- tetragonal BaLi2O2 [I41/amd]: WC me* 0.41 m0